DFT results

Within ωB97M-V/SMD//B3LYP-D4, the aqueous reaction SiF3(NHBH2) + HF → BH2(NH2) + SiF4 (undissociated molecules at 1 mol/L in pure water, no explicit solvent) (remark: checked against only a few measurements; the continuum hydrates HF too weakly) is found to have a Gibbs energy of reaction at 25 °C of -66.9 kJ/mol and an electronic energy of reaction of -65.3 kJ/mol. Within PBEsol on HSE06 geometries, a Sr substitutional on Hf adjacent to a Li interstitial in monoclinic hafnium dioxide in P21/c (charge 0, spin 1/2, about C1 symmetry, nucleus: Hf with 7 O at 2.02 to 2.21 Å, 2.2 Å from the atom with the most spin) (remark: this charge is never the stable one) is found to have a net spin on the atom (in its Voronoi cell) of -0.003 electrons.